B on Nb's site in Nb in Im-3m was studied in RPBE + defect scattering theory, where its specific residual resistivity (dilute limit) equals 5.67 μΩ cm per at.%.